Simulation summary

crystal & space group & system & theory & result \\
\hline
NiGeO$_3$ & P2$_1$/c & temperature: 300 & Boltzmann equation in the hybrid HSE06 & mean width of the phonons, as a share of their frequency, in HSE06 at 300 K 1.5 %; share of the lattice thermal conductivity that is tunnelling between modes in HSE06 at 300 K 8.00 % \\
CuPtF$_6$ & P$\bar{1}$ & temperature: 300 & Boltzmann equation in the hybrid HSE06 & mean width of the phonons, as a share of their frequency, in HSE06 at 300 K 4.5 %; share of the lattice thermal conductivity that is tunnelling between modes at 300 K by the Boltzmann equation in HSE06 10.40 % \\
CuZnO2 & P-4m2 & temperature: 300 & Boltzmann equation in the hybrid HSE06 & mean width of the phonons, as a share of their frequency, in HSE06 at 300 K 2.5 %; share of the lattice thermal conductivity that is tunnelling between modes at 300 K by the Boltzmann equation in HSE06 1.12 % \\
rhombohedral Cr$_2$S$_3$ & - & temperature: 300 & Boltzmann equation in the hybrid HSE06 & mean width of the phonons, as a share of their frequency, in HSE06 at 300 K 0.5 %; share of the lattice thermal conductivity that is tunnelling between modes at 300 K by the Boltzmann equation in HSE06 0.85 % \\
BaFe$_2$O$_4$ & P2$_1$ & temperature: 300 & Boltzmann equation in the hybrid HSE06 & mean width of the phonons, as a share of their frequency, in HSE06 at 300 K 4.2 %; share of the lattice thermal conductivity that is tunnelling between modes in HSE06 at 300 K 37 % \\
Mo$_2$O$_3$ & R$\bar{3}$c & temperature: 300 & Boltzmann equation in the hybrid HSE06 & mean width of the phonons, as a share of their frequency, in HSE06 at 300 K 1.8 %; share of the lattice thermal conductivity that is tunnelling between modes at 300 K by the Boltzmann equation in HSE06 3.46 % \\
Mg$_4$CuAg$_3$Sb$_4$ & Cc & temperature: 300 & Boltzmann equation in the hybrid HSE06 & mean width of the phonons, as a share of their frequency, in HSE06 at 300 K 5.0 %; share of the lattice thermal conductivity that is tunnelling between modes in HSE06 at 300 K 35 % \\
Ni$_{10}$Ge$_3$O$_{16}$ & R$\bar{3}$m & temperature: 300 & Boltzmann equation in the hybrid HSE06 & mean width of the phonons, as a share of their frequency, in HSE06 at 300 K 1.5 %; share of the lattice thermal conductivity that is tunnelling between modes in HSE06 at 300 K 4.00 % \\